Computed values

Calculations on K2SrCdSb2 in Pmc21 with r²SCAN+rVV10 and r²SCAN yield an elastic tensor component C11 of 56.6 GPa, an elastic tensor component C12 of 19.7 GPa, an elastic tensor component C13 of 16.7 GPa, an elastic tensor component C22 of 49.3 GPa, an elastic tensor component C23 of 13.7 GPa and an elastic tensor component C33 of 42.8 GPa.
With r²SCAN+rVV10 and r²SCAN, we obtain for orthorhombic SrB2Se6 in Cmc21 an elastic tensor component C11 of 41.4 GPa, an elastic tensor component C12 of 34.5 GPa, an elastic tensor component C13 of 16.9 GPa, an elastic tensor component C22 of 57.0 GPa, an elastic tensor component C23 of 15.5 GPa and an elastic tensor component C33 of 33.0 GPa.
Calculations on Na2MgGeO4 in Pc with DFT (r2SCAN) yield an elastic tensor component C11 of 108 GPa, an elastic tensor component C12 of 37.9 GPa, an elastic tensor component C13 of 60.0 GPa, an elastic tensor component C22 of 114 GPa, an elastic tensor component C23 of 72.9 GPa and an elastic tensor component C33 of 120 GPa.
With DFT (r2SCAN), we obtain for Ag3SI in R3 an elastic tensor component C15 of 0.0 GPa.